[hybrid DFT (HSE06)] interstitial oxygen in amorphous gallium zinc oxide (Ga:Zn = 2:1), at a site where it rests at charge 0 as a peroxide ion, with O bonded to Ga at 1.94 Å, Ga at 1.96 Å, and O bonded to Ga at 1.89 Å, Zn at 2.33 Å, Fermi level at the conduction band minimum, against ½O2 (remark: a learned potential made the glass; not checked against measurements, and a related check on crystals missed; one site in one model): formation energy in charge state 0 = 0.98 eV, formation energy in charge state -2 = -2.43 eV
[DD-PBE0] interstitial O in amorphous In-Zn oxide (In:Zn = 1:1), at a site where it rests at charge 0 as a peroxide ion, with O bonded to Zn at 2.04 Å, In at 2.19 Å, In at 2.21 Å, and O bonded to Zn at 2.16 Å, In at 2.23 Å, Fermi level at the conduction band minimum, against ½O2 (remark: a learned potential made the glass; not checked against measurements, and a related check on crystals missed; one site in one model): formation energy in charge state 0 = 0.87 eV, formation energy in charge state -2 = -0.90 eV
[hybrid DFT (HSE06)] interstitial N₂ molecule in amorphous In-Ga-Zn oxide (In:Ga:Zn = 1:1:2), at a site beside a void where it rests at charge 0 as an N2 molecule, with N bonded to no metal, and N bonded to no metal, Fermi level at the conduction band minimum, against N2 gas (remark: a learned potential made the glass; not checked against measurements; without dispersion; one site in one model): formation energy in charge state 0 = 1.14 eV
[hybrid DFT (HSE06)] interstitial Cl in amorphous InGaZnO4, at a site where it rests at charge -1 as a chloride ion, with Cl bonded to In at 2.47 Å, In at 2.68 Å, Zn at 2.70 Å, In at 2.82 Å, Fermi level at the conduction band minimum, against ½Cl2 (remark: a learned potential made the glass; not checked against measurements; one site in one model): formation energy in charge state -1 = -0.55 eV